First-principles data

Crystal, Space group, Case, experiment, Method, Remark, Result
orthorhombic SiGe, Pmma, -3% biaxial strain in the (010) plane, -, GGA-PBE, -, "energy relative to the unstrained cell 22.29 meV/atom; mean in-plane stress, positive in tension -5.559 GPa"
ZrTaNb4N6, P3m1, -, -, GGA-PBE, -, density of states within about 0.4 eV of the Fermi level 0.451 states/eV per atom
hexagonal tungsten molybdenum sulfide (W3MoS8), P-6m2, +0.75% shear strain between [1-100] and [0001], -, GGA-PBEsol, -, hole mass (harmonic mean over directions) 0.639 m_e
CdZn3O4, Cm, -, -, GGA-PBE, -, hole mass (harmonic mean over directions) 0.261 m_e
tetragonal sodium tetrafluoroaurate(III), I4/mcm, -1% biaxial strain in the (110) plane, -, GGA-PBEsol, doubtful, mean electron mass 2.27 electron masses
6H-carborundum, -, -, electron mass 0.69 m_e (6H), GGA-PBE, -, mean electron mass 0.50 electron masses
tetragonal niobium monophosphide, I41md, +3% biaxial strain in the (001) plane, -, PET-MAD-S 1.6+D3(BJ) (machine-learned potential), -, volume 16 Å³ per atom
rock-salt strontia, Fm-3m, at 6 GPa, SrO (Fm-3m) at ambient pressure: band gap 5.8 eV, TPSS, -, computed band gap 3.4 eV